First-principles data

Y6Bi17MoO36 in No. 1 by r2SCAN (remark: the magnetic order is undecided) → largest atom-resolved magnetic moment 1.62 μB, magnetization 0.03 T, min(E_non-FM) − EFM 0.0 meV per magnetic atom
Ba4ZnO in No. 166 by r2SCAN (remark: the magnetic order is undecided) → largest atom-resolved magnetic moment 0.22 μB, magnetization 0.00 T, absolute DOS spin polarization at EF 0.00 %, min(E_non-FM) − EFM -2 meV per magnetic atom